DFT results

An O atom (bonded to 2 In, 1 Ga and 1 Zn; 3.02 Å from the defect) at interstitial H (charge -1; as a hydroxyl; nearest metals Ga at 2.5 Å, In at 2.7 Å, Ga at 2.9 Å, In at 2.9 Å and Ga at 3.1 Å) in amorphous In-Ga-Zn-O (In:Ga:Zn = 2:3:1) was studied in r2SCAN meta-GGA (remark: not checked against measurements; a learned potential made the glass; metals trap two of the electrons, and in HSE06 such forms are almost never as stable as charge +1; without the cell's charged background, about 0.2 eV higher per unit of positive charge; with the core hole its sign may differ), where its initial-state O 1s binding-energy shift (relative to its element's mean in the defect-free film) equals -0.23 eV and its initial-state O 1s binding-energy shift (relative to the same atom without the defect) equals -0.06 eV.
Within r2SCAN-D4//ωB97X-D3(BJ), the gas-phase dissociative electron attachment e⁻ + BMe2(CH2Ph) → BMe(CH2Ph)⁻ + CH3 (remark: not checked against measurements) is found to have a thermochemical threshold energy at 0 K of 3.98 eV.
A substitutional Ir impurity at the Ga site (Ir_Ga) in CuAu-type In0.5Ga0.5As (alloy with ordered site occupancies, energetically preferred defect structure taken separately for each charge) was studied in r2SCAN meta-GGA (remark: the spin is unsure; not checked against measurements), where its transition level above valence band (+1/0) equals 0.29 eV, its pressure coefficient of the transition level's height above the valence band (+1/0) equals -7 meV/GPa and its pressure coefficient of the transition level's depth below the conduction band (+1/0) equals 103 meV/GPa.
Within r2SCAN meta-GGA, a substitutional N impurity at the O site (N_O) in bixbyite indium(III) oxide (total spin moment of 0 μB in the +5 charge state and 1 μB in the +4 charge state) (remark: it has rearranged away from the named sites; an unsure charge correction; one charge would lose its carrier to a band; the same atoms are lower as another defect; the host itself traps this carrier about as well; this method missed its lab check) is found to have a transition level above valence band (+5/+4) of -0.62 eV and a transition level below conduction band (+5/+4) of 2.29 eV.
cobalt monosilicide (CoSi) in P213 (B20 structure, [100] uniaxial tensile loading, lateral stresses relaxed to zero) was studied in r2SCAN meta-GGA, where its transverse strain (along [010], at 15% tensile strain) equals -3.5 %, its transverse strain (along [010], at 17.5% tensile strain) equals -3.9 %, its transverse strain (along [010], at 20% tensile strain) equals -4.3 %, its transverse strain (along [010], at 22.5% tensile strain) equals -4.7 %, its transverse strain (along [010], at 25% tensile strain) equals -5.1 % and its transverse strain (along [010], at 27.5% tensile strain) equals -5.4 %.
the Al(CH3)2Cl* → Al(CH3)Cl* + CH3* step on a mixed Al/Sc-terminated Al3Sc(111) slab carrying 3.0 co-adsorbed Cp per nm² (supercell area of 2.03 nm²) was studied in r2SCAN+rVV10//rev-vdW-DF2 (remark: the same calculation in rev-vdW-DF2 missed its lab check on clean surfaces' barriers; the surface itself rearranges; may include a further rebuilding of the surface; the clean surface's cell may differ in width), where its energy of the transition state less that on the clean surface, both relative to the gas equals 1.01 eV.
A Mg–K defect pair (Mg_Si–K_i) in alpha-quartz silicon dioxide (ground-state configuration in each charge state) was studied in HSE06 hybrid DFT (remark: not checked against measurements), where its transition level above valence band (0/-1) equals 2.18 eV.
A Ga–N defect pair (Ga_Ge–N_O) in rutile germania (ground-state configuration in each charge state) was studied in DD-r2SCAN (remark: depends on the cell's size; not checked against measurements), where its lowest principal value of the elastic dipole (positive if it expands the crystal) (charge +4, Fermi level at the valence band top) equals 18.6 eV, its middle principal value of the elastic dipole (positive if it expands the crystal) (charge +4, Fermi level at the valence band top) equals 26.2 eV and its highest principal value of the elastic dipole (positive if it expands the crystal) (charge +4, Fermi level at the valence band top) equals 39.0 eV.